At the optB88-vdW//rev-vdW-DF2 level, the reaction TaCp(CO)4(g) + 3/2 [AlCl3]2(g) + 5 H2(g) → Al3Ta(s) + CpH(g) + 4 CO(g) + 9 HCl(g) (remark: this method missed its lab check, putting depositions too far uphill) shows an electronic energy of reaction of 14.51 eV, a Gibbs free energy of reaction at 200 °C and 1 bar partial pressure of each gas of 9.72 eV, a Gibbs free energy of reaction at 300 °C and 1 bar partial pressure of each gas of 8.77 eV and a Gibbs free energy of reaction at 400 °C and 1 bar partial pressure of each gas of 7.83 eV.

At the optB88-vdW//r2SCAN+rVV10 level, an inhibitor layer of tris(dimethylamino)(methyl)silane (bound by SiMe(NMe2)3 + H* → SiC5H15N2* + C2H7N) on a-Al2O3 with a surface OH coverage of 7.2 per nm² (supercell area of 1.11 nm²) (remark: r2SCAN+rVV10 missed its lab check on layers' densities and losses; one patch of a glass that a learned potential made; the slab has a lower form) shows an incremental reaction energy per molecule from 0 to 0.9 molecules per nm² of -1.62 eV.

At the LAK on r2SCAN geometries level, an O atom (bonded to 1 In and 2 Ga; 2.45 Å from the defect) at an O vacancy (charge +2; the missing O was bonded to 3 In; nearest metals In at 2.2 Å, In at 2.3 Å, In at 2.6 Å, Ga at 3.3 Å and Zn at 3.7 Å) in reduced-density amorphous InGaZnO4 (ρ = 4.75 g cm⁻³) (remark: such values missed their lab check; a learned potential made the glass; includes a lasting rearrangement of the glass) shows a C_Q(¹⁷O) of 2.67 MHz.

At the transition-state theory on rev-vdW-DF2//r2SCAN+rVV10 level, the reaction GeH4 → GeH3* + H* (opening one of the surface's Si-Si bonds) on Si(110), with one H on each top Si atom (1.25 nm² cell, gas at 10 Pa) (remark: this method missed its lab check on sticking probabilities; with estimated vibrations) shows a log10 of the first-order rate constant for reaction of the adsorbed species, in s⁻¹, at 250 °C of -10.9.